Calculations on the band of the symmetric Si-C stretch of CH3 bonded to Si (mixed with the symmetric Si-O stretch of O bonded to two Si; one mode per cell) at the reacting site before the step O-SiMe3* + HfCl4 → O-HfCl3* + SiMe3Cl (earlier: SiMe3(NMe2) binds at O-H and loses NMe2 as HNMe2) on hydroxylated (101) face of α-cristobalite SiO2 with 4.9 OH nm⁻² present as single silanols (slab model with a cell area of 1.6 nm²) with r2SCAN+rVV10 (remark: less sure, as it couples to atoms that were held) yield a share of the named motion in the band of 72 %.
Calculations on the reaction Si-O + CH3OH → Si-OCH3 + H-O of one molecule with one Si-O bond in organosilicate glass (SiCOH) with one methyl group to three Si (modelled as Si30C10O55H30) (at one 1.63 Å bond picked for a low product, with the attacked Si bonded to 3 O and 1 C, and the leaving O to 2 Si at an angle of 151° to the bond) with PBE0-D3(BJ) on r2SCAN+rVV10 geometries (remark: barely checked against measurements; the glass is a bond-switching model; probably about 0.2 eV too low, to judge by coupled cluster on molecules) yield a transition-state energy (relative to the free gas and the empty glass) of 1.05 eV and an activation barrier (from the molecule's lowest state beside the bond) of 1.15 eV.
Calculations on a freestanding ZrO2 membrane with (101) faces and 6 cation layers, derived from the tetragonal P42/nmc polymorph (indexed on a 3.6 × 3.6 × 5.2 Å cell, with 2 H2O taken up on each face, doped with 2 N for O and 1 O vacancy per 45 Å² cell, dopants in the middle layers) with r2SCAN+rVV10 (remark: not checked against measurements) yield a solution energy (taking up NH3 and giving off H2O) of 3.016 eV per N.
With binary-encounter-Bethe (BEB) theory on G0W0 levels//ωB97X-D3(BJ), we obtain for gaseous MoO2(OH) (name: hydroxodioxomolybdenum) (remark: not checked against measurements) an electron-impact ionization rate coefficient (Maxwellian electrons, kT = 2 eV) of 1.7e-16 m³/s, an electron-impact ionization rate coefficient (Maxwellian electrons, kT = 3 eV) of 1.5e-15 m³/s, an electron-impact ionization rate coefficient (Maxwellian electrons, kT = 5 eV) of 1.1e-14 m³/s and an electron-impact ionization rate coefficient (Maxwellian electrons, kT = 10 eV) of 6e-14 m³/s.
Calculations on HCOOH* → CHOH* + O* on Ir(211) at a MeCp precoverage of 1.6 nm⁻² (periodic surface cell of 1.82 square nanometres) with RPBE//rev-vdW-DF2 (remark: any barrier to entering the layer is left out) yield an energy of the transition state relative to the gas-phase reactant of 0.28 eV.
Calculations on the band of the Si-O stretch of O bonded to Hf and Si (mixed with the Hf-O stretch of O bonded to Hf and Si; one mode per cell) at the reacting site before the step O-H* + O-HfCl3* → (O)2HfCl2* + HCl (earlier: HfCl4 binds at O-H and loses Cl as HCl) on silicon (100)-(2×1) surface with one OH group and one hydrogen atom per dimer and the groups lined up on one side of the row (slab model with a cell area of 1.2 nm²) with rev-vdW-DF2 (remark: not checked against measurements) yield an infrared intensity (per cell, field normal to the surface) of 170 km/mol.
Calculations on iron substituting for indium near the interface of amorphous HfO2 on amorphous In3GaZn2O8 (z = 0.7 Å into a-In3GaZn2O8 (z = 0 at interface 2), bonding neighbors: 6 O) with HSE06 hybrid DFT (remark: one site in one model; shallow levels aren't counted; includes a wider rearrangement of the stack) yield a stable charge with the Fermi level at the VBM of amorphous In3GaZn2O8 of 2 e and a stable charge with the Fermi level at the CBM of amorphous In3GaZn2O8 of 0.00 e.
With r2SCAN meta-GGA, we obtain for near-interfacial O_i defect in an a-Al2O3/a-SiO2 stack (2.7 Å from interface 1 in a-Al2O3, coordinated by 1 Al and 1 Si in the 0 charge state and by 3 Al in the -2 charge state) (remark: one site in one model; a metastable level in HSE06; the defect moves or rebonds away from this site; its depth differs with its charge; the same calculation in HSE06 missed its lab check) a transition level above valence band of amorphous Al2O3 (0/-1) of 0.92 eV.